Formula  Symmetry  Case  Theory  Remark  Result
cubic AlMo<sub>3</sub>  Pm-3n  vacancy-assisted Sc migration, substitutional on the Mo site, paired with a Mo vacancy, chemical potentials limited by the elemental phases or spontaneous vacancy formation, competing compounds neglected  PBEsol on r2SCAN geometries  the same calculation in r2SCAN missed its lab check; an upper bound; diffusion in real samples may be far faster  activation energy of diffusion with equilibrium vacancies (Mo-rich) 6.54 eV; activation energy of diffusion with equilibrium vacancies (Al-rich) 6.22 eV
germanium  -  complex formed by a substitutional N atom and a substitutional Al atom, total magnetic moment 1 μB for q = -1 and 0 μB for q = -2  HSE06 hybrid DFT  one charge is never the lowest (negative U); the carrier changes its orbital on the way; from an extrapolated curve; such barriers missed their lab check, and real ones can be far lower  classical capture barrier from the configuration-coordinate curves (hole capture at charge -2) 0.01 eV